## C6HfNb3Ti2 (space group No. 12)
LDA results
remark: doubtful: it includes the strain energy of another functional's geometry
heat of formation: -0.81 eV/atom